## ordered LuIn₀.₅Ga₀.₅Se₃ in #164
PET-MAD-S 1.6 (machine-learned potential) results
E_form: -1.01 eV atom⁻¹

## ordered Na₀.₅Li₀.₅Ta₀.₅Nb₀.₅O₃ in #146, +1.2% uniaxial strain along [0001]
MACE-MPA-0+D3(BJ) (machine-learned potential) results
average volume per atom: 12.2 A^3/atom

## cubic boron phosphide, +2.4% biaxial strain in the (001) plane, other dimensions held
PW91 results
E_strained − E_unstrained: 15.61 meV per atom
average in-plane stress (tensile positive): 9.024 GPa

## NiAgAl₂ in #160, -1.5% biaxial strain in the (0001) plane
r²SCAN results
D(E) averaged from about 0.2 eV below to about 0.2 eV above E_F: 0.427 states/eV per atom
mean Fermi velocity ⟨v_F⟩: 5.676 10⁵ m/s

## Ag2Sb in P4/nmm
PBEsol results
D(E) averaged from about 0.2 eV below to about 0.2 eV above E_F: 0.369 states/eV per atom

## MgSc₂O₄ in #139
r²SCAN results
m_e*: 0.83 m0

## Rh₆B₂Sn₅ in #189
rSCAN results
calculated electronic band gap: 0.00 eV

## ordered Ge₀.₂₅Si₀.₇₅ in #115, +1% biaxial strain in the (100) plane
Tersoff (force field) results
E_strained − E_unstrained: 2.460 meV per atom
average in-plane stress (tensile positive): 1.881 GPa

## Mg3Fe3As4 in P-43m
PET-OMat-S (machine-learned potential) results
remark: not the ground state; without LO-TO splitting
highest optical phonon frequency at Γ: 292 cm-1

## CuPt-ordered InGaAs2 in R3m
PBE results
average volume per atom: 27.0 A^3/atom

## Cr3GaN in Pm-3m, on the lattice of Co3GaN
PET-OMat-S (machine-learned potential) results
lowest ω_opt(Γ) (< 0 if imaginary): 126.2 cm-1

## Mg₄TiSnO₈ in #10
PBEsol results
Debye temperature derived from elastic moduli: 683.2 K

## wurtzite zinc oxide in #186, +1% uniaxial strain along [11-20], other dimensions held
PBE0@PBE results
calculated electronic band gap: 3.26 eV
experiment: unstrained ZnO (P63mc): band gap 3.37 eV (300 K)

## TbIrCoP₂ in #154
PBE results
unit-cell edge length a: 6.396 Å
lattice constant c: 6.985 Å

## zinc-blende SiGe in F-43m
optB86b-vdW results
calculated minimum direct band gap: 1.334 eV

## ordered Sn₀.₅Si₄.₅C in #8
LDA results
average volume per atom: 17.0 A^3/atom